Simulation summary

The etch step *RuO + *F → RuOF(g) (the Ru is an adatom, and takes F from the terrace) on Ru(0001) with 8.9 F/nm² on the terrace (1.01 nm² cell) was studied in RPBE//r2SCAN+rVV10 (remark: not checked against measurements; its electronic state is in doubt; the initial surface has a lower form; the open-shell product is less sure), where its reaction energy to the separated products equals 1.56 eV.